ordered Ga0.75Al0.25P0.5Sb0.125As0.375 (Cm, no. 8) by PET-OMat-S (machine-learned potential) -> formation enthalpy -0.36 eV/atom